Compound, Space group, Functional, Remark, Enthalpy of mixing ΔH_mix from the Pm-3m end members YAl and NiAl [meV/atom]
YNiAl2, P4/mmm, LAK, doubtful: it includes the strain energy of another functional's geometry, 270.5